First-principles data

The (10-2) face of Ba2YCoO5 in #14 was studied in r2SCAN (remark: with the H2O split), where its adsorption energy of H2O on a metal or metalloid ion equals -1.58 eV.

Within r2SCAN, the (100) face of rock-salt barium oxide in #225 (on: cation) (remark: with the H2O split) is found to have an adsorption energy of H2O on a metal or metalloid ion of -1.56 eV.

Within r2SCAN+U, the (10-11) face of lanthanum iron borate (LaFe3(BO3)4) in #155 is found to have an adsorption energy of H2O on a metal or metalloid ion of -1.24 eV, an adsorption energy of NH3 on a metal or metalloid ion of -1.51 eV and an adsorption energy of H2O on a metal or metalloid ion less that of NH3 of 0.27 eV.

Within r2SCAN, the (11-20) surface of delafossite CuScO2 in R-3m (on: cation) is found to have an adsorption energy of H2O on a metal or metalloid ion of -1.22 eV, an adsorption energy of NH3 on a metal or metalloid ion of -1.16 eV and an adsorption energy of H2O on a metal or metalloid ion less that of NH3 of -0.05 eV.

The (001) face of BST50 (BaSrTi2O6) in #123 was studied in r2SCAN (remark: with the H2O split), where its adsorption energy of H2O on a metal or metalloid ion equals -1.04 eV and its adsorption energy of H2O on a metal or metalloid ion less that of NH3 equals 0.02 eV.

Within r2SCAN, the (101) surface of Ba2MnGe2O7 in P-421m (remark: with the H2O split) is found to have an adsorption energy of H2O on a metal or metalloid ion of -1.11 eV and an adsorption energy of CO on a metal or metalloid ion less that of H2O of 0.57 eV.

Within r2SCAN+U, the (01-12) surface of MgMnO3 in R-3 (on: cation) is found to have an adsorption energy of H2O on a metal or metalloid ion of -1.21 eV, an adsorption energy of NH3 on a metal or metalloid ion of -1.39 eV and an adsorption energy of H2O on a metal or metalloid ion less that of NH3 of 0.17 eV.

The (11-1) face of MgZn3O4 in #8 was studied in r2SCAN (remark: with the H2O split), where its adsorption energy of H2O on a metal or metalloid ion equals -1.53 eV and its adsorption energy of H2O on a metal or metalloid ion less that of NH3 equals -0.20 eV.